Calculations on Sr$_{2}$Ag [Pnma, #62] with r²SCAN yield a density of states within about 0.4 eV of the Fermi level of 0.768 states/eV per atom. With DD-r2SCANH, we obtain for a platinum atom occupying a cadmium lattice site (PtCd) in cadmium stannate (Cd$_{2}$SnO$_{4}$) [Pbam, #55] (1/8 substitution) a computed widest gap near the Fermi level of 2.295 eV and a computed gap between filled and empty levels of 2.295 eV. With SevenNet-0 (machine-learned potential), we obtain for TiNi2Si2 [I4/mmm] a formation energy of -0.7 eV/atom. Calculations on the (110) face of Ag$_{2}$GeS$_{2}$Se [Cmc2$_{1}$, #36] (6.0 Å thick film) with r²SCAN yield a surface energy of 0.3 J/m2.